Computed values

WReNb₂Se₈ (space group Cm) / LDA (remark: doubtful: it includes the strain energy of another functional's geometry) / energy of mixing ΔE_mix (reference states: NbReSe₄ and NbWSe₄, both in space group Pm) -4.229 meV per atom